DFT results

With r2SCAN+rVV10, we obtain for the (110) facet of ZnAl$_6$Si$_2$ (C2/m) an electron work function of 4.3 eV.

With r2SCAN meta-GGA, we obtain for the (100) facet of Cs$_2$CrTe$_2$ (Ibam) an electron work function of 1.7 eV.